Calculated properties

We ran PBE0-D3(BJ)//ωB97X-D3(BJ) on the gas-phase oxidative addition Rh(hfac)(CO)₂ + SiH₂Cl₂ → Rh(SiH₂Cl)(hfac)Cl(CO)₂ (hfac: hexafluoroacetylacetonate) (remark: the same calculation in ωB97M-V missed its lab check on activation energies) and found that its enthalpic barrier at 298 K from infinitely separated reactants along the singlet reaction path is 87.0 kJ mol⁻¹.
When the complex formed by a Mo-on-W substitution and the H interstitial in tungstenite (WS₂) [P6₃/mmc] (2H polytype, at the measured lattice, charge +1, Cs symmetry, local vibrational mode: the 4th highest of 5, mostly of atoms other than the defect's H, in a phonon gap) is calculated with r2SCAN, the fraction of the mode's kinetic energy on a nearby Mo atom is 0.21, the largest single-atom fractional contribution to the mode kinetic energy among the 3 W neighbors 1.85 Å away from the H of the defect is 0.17, the kinetic energy fraction of the mode localized on the 2nd largest contributor of the 3 W neighbors at 1.85 Å from the defect H is 0.13, the squared amplitude of the normalised mass-weighted eigenvector on a W atom 1.85 Å from the defect H, 3rd largest of 3 such values is 0.11 and the fraction of the mode's kinetic energy on a nearby W atom is 0.04.
When the etch step (*Ge)2(*GeH)GeBr + HF(g) → (*Ge)2GeBrF + *GeH2 (HF breaking the Ge-Ge dimer bond) on H-terminated Ge(100)-(2×1) (one H per dimer atom) (1.28 nm² cell) is calculated with r²SCAN+rVV10 (remark: so low a frequency is only rough), the ν_imag(TS) (lower bound) is 196 cm-1.
We ran r²SCAN+rVV10//rev-vdW-DF2 on Al(N(CH3)2)3 adsorbed on Al-terminated RuAl(100) precovered with 16.1 O per nm² (1.61 nm² cell) (remark: the same calculation in rev-vdW-DF2 missed its lab check on clean surfaces; the surface itself rearranges; the layer rearranges into a lower form than its reference; may include a further rebuilding of the surface) and found that its adsorbate binding energy (negative = attractive) is -3.87 eV and its weakening of adsorption relative to the clean surface (positive if weaker) is -0.75 eV.
When the gas-phase dissociative electron attachment e⁻ + BCl2(dmae) → BCl(dmae)⁻ (as loosely held pieces) + Cl (dmae: 2-dimethylaminoethoxo) is calculated with CCSD(T)//ωB97X-D3(BJ) (remark: not checked against measurements), the thermochemical threshold E_th(0 K) is 4.31 eV.
When N trapped at a vacancy of V in VSi₂ [P6₂22] (N next to 4 Si) is calculated with r2SCAN, the N vibrational energy ħω (lowest of three modes, frozen host lattice) is 44 meV, the N vibrational energy ħω (middle of three modes, frozen host lattice) is 54 meV and the energy of the highest of the three local vibrational modes of N in a frozen host lattice is 77 meV.
We ran r²SCAN+rVV10 on the P21/c monoclinic phase of ZrO₂ with Y dopants at 12.5% of cation sites and charge-neutralizing O vacancies at 3.12% of sites (clamped to the polar phase's (001) plane at 0% biaxial strain, in its own lowest orientation, one quasi-random Zr28Y4O62 cell) (remark: not checked against measurements; a more distorted form of the stress-free polar phase is lower) and found that its energy above the polar Pca2_1 film is -23.7 meV per formula unit.
When an Y-on-Hf substitution in zircon-type HfSiO₄ (net spin 1 μB at charge 0 and 0 μB at charge -1) is calculated with DD-r²SCAN + one-dimensional multiphonon theory with HSE06 coupling (remark: the carrier changes its orbital on the way; from an extrapolated curve; other routes probably dominate; near or past the s-wave limit, so it only shows fast capture; such values missed their lab check badly, and real capture can be far faster), the hole capture cross section by direct multiphonon emission at 300 K for the defect in charge state -1 is 3e-13 cm².
We ran PBE0-D3(BJ)//ωB97X-D3(BJ) on the gas-phase protolysis WHCp2(OH) + H2O → WCp2(OH)2 + H2 (remark: the same calculation in ωB97M-V missed its lab check on transition metals' reaction enthalpies) and found that its reaction enthalpy ΔH_r (298 K) is 11.5 kJ mol⁻¹.
We ran r²SCAN ΔSCF on HSE06 geometries on a C atom (bonded to 1 H at 1.10 Å and 3 Si at 1.85 to 1.88 Å; bonded to the added H; 2.2 Å into the 4H-SiC from the interface) at a Si vacancy with added 2 H (charge -2; 2.2 Å into the 4H-SiC from the interface) in a stack of SiO2 on 4H-SiC(11-20) (remark: atoms' shifts narrowly missed their lab check; one small model of the interface) and found that its C 1s XPS chemical shift from the mean binding energy in the defect-free 4H-SiC interior is -1.05 eV.
When atomic H adsorbed on Al/Ni-terminated NiAl(110) precovered with 4.9 Al(CH₃) per nm² (1.64 nm² cell) is calculated with rev-vdW-DF2, the q_Bader(ads) is -0.41 e, the work-function difference between the surface with and without the adsorbate is 0.02 eV and the harmonic ν_max of the adsorbate is 1063 cm-1.
When the gas-phase formation of GaH₂F and HF from GaHF₂ and H₂ by protonolysis is calculated with ωB97X-D3(BJ), the singlet TS entropy relative to isolated reactants (T = 298 K, p = 1 bar) is -109.8 J/(mol K) and the vibrational zero-point component of Δ‡H on the singlet PES referenced to the separated reactants is 10.8 kJ mol⁻¹.
When the complex formed by a Hf-on-Ga substitution and the H interstitial in monoclinic Ga₂O₃ (in its lowest form at each charge) is calculated with HSE06 (remark: the pair may not be bound; not checked against measurements), the relaxation volume ΔV_rel of the +2 charge state, Fermi energy at the valence band edge is 11.1 Å3, the relaxation volume at charge +2, Fermi level at the bottom of the conduction band is 26.0 Å3, the formation energy shift per percent of tensile biaxial (001) strain, q = +2, at E_F = E_V is -173 meV/% and the formation energy change per unit tensile strain under [100] uniaxial stress, q = +2, E_F at the valence band maximum is -34 meV/%.
We ran r2SCAN on Ga migration by the vacancy mechanism in Mo2C [Pbcn] (on Mo's site, paired with a vacancy of Mo, axes a < c < b, rich limits set by the pure elements or spontaneous vacancies, ignoring other compounds) (remark: this method missed its lab check; diffusion in real samples may be far faster) and found that its Q with thermal equilibrium vacancies (Mo-rich limit) is 4.95 eV and its Q with thermal equilibrium vacancies (C-rich limit) is 4.70 eV.
We ran ωB97M(2) with measured sublimation enthalpies on the reaction Pt(CH3)2(cod)(g) + 6 H2(g) → Pt(s) + 5/2 C2H4(g) + 5 CH4(g) (cod: 1,5-cyclooctadiene) (remark: the same calculation in ωB97M-V missed its lab check) and found that its ΔH_rxn(298 K) is -3.84 eV.
When a Ga vacancy near the interface of Al2O3 on Ga-terminated GaAs(001) (6.1 Å into the GaAs from interface 1, the upper cation-terminated (001) face of GaAs against Al2O3, at a site bonded to 4 As) is calculated with HSE06 (remark: one site in one model; a metastable level; not converged with the cell's size; a broken-symmetry spin state; this method missed its lab check; includes rebonding), the defect level above the GaAs VBM for a change of charge from -1 to -2 with atoms frozen in the initial-state geometry is 0.52 eV, the lattice relaxation energy following the vertical -1 → -2 transition is 0.27 eV, the defect level above the GaAs VBM for a change of charge from -2 to -1 with atoms frozen in the initial-state geometry is 0.17 eV, the lattice relaxation energy following the vertical -2 → -1 transition is 0.08 eV and the mass-weighted distortion ΔQ (-1/-2) is 6.8 amu^½ Å.